Crystal, System, Method, Remark, Quadrupole coupling C_Q of ¹⁷O [MHz]
amorphous InGaZnO4 of low density (5.53 g/cm³), "O atom (bonded to 1 In, 1 Ga and 1 Zn; 2.57 Å from the defect) at an O vacancy holding two H (charge 0; as two H on metals; the missing O was bonded to 3 In and 1 Ga; nearest metals Ga at 1.9 Å, In at 2.3 Å, In at 2.4 Å, In at 2.8 Å and In at 3.6 Å)", LAK on r2SCAN geometries, such values missed their lab check; a learned potential made the glass; includes a lasting rearrangement of the glass, 4.52